Simulation summary

Compound  Space group  Case  Functional  Remark  Result
monoclinic AuInSe$_3$Zn  Cm, no. 8  -  PBEsol0  -  calculated smallest direct gap 0.669 eV
rhombohedral F$_6$SbTl  R$\bar{3}$, no. 148  -  HSEsol  -  calculated smallest direct gap 5.719 eV
MnCoS2  P-4m2  -  r²SCAN+rVV10  -  power reflection coefficient at 589 nm 46.12 %; refractive index at 589 nm 3.108; optical extinction coefficient at a wavelength of 589 nm 2.490; refractive index at 193 nm 2.389; optical extinction coefficient at a wavelength of 193 nm 1.554
orthorhombic AlNaSTe  I2$_1$2$_1$2$_1$, no. 24  -  r²SCAN  doubtful: it includes the strain energy of another functional's geometry  enthalpy of formation -1.11 eV/atom
orthorhombic BaO$_6$PbSn$_2$  Amm2, no. 38  +1% biaxial strain in the (001) plane  GLLB-SC  -  CBM effective mass 0.32 m_e
orthorhombic CoNi$_2$PtSi$_5$  Imm2, no. 44  +4.5% biaxial strain in the (001) plane  GGA-PBEsol  -  calculated band-gap energy 0.00 eV
Sc5Ga3  P4/mmm  -  GGA-PBEsol  -  calculated band-gap energy 0.00 eV
orthorhombic Ag$_3$CrTe$_4$  Ima2, no. 46  -  HSE  -  max. atomic spin moment m$_s$ 3.499 Bohr magnetons
tetragonal Co$_2$IrNi  I4/mmm, no. 139  -  PET-OMat-S (machine-learned potential)  without LO-TO splitting  highest optical phonon frequency at Γ 238 1/cm
tetragonal BaCu$_3$Si  P4/nmm, no. 129  -  PBEsol+SOC  -  average DOS within approximately ±0.2 eV of the Fermi level 0.525 states/eV per atom
cubic Cs$_2$I$_6$LiY  Fm$\bar{3}$m, no. 225  -1% uniaxial strain along [110]  r²SCAN  doubtful  hole effective mass m$_h$* harmonically averaged over directions 0.921 m_e
rhombohedral Al$_5$As$_5$B$_2$P$_2$  R3m, no. 160  -  HSE  -  calculated smallest direct gap 1.115 eV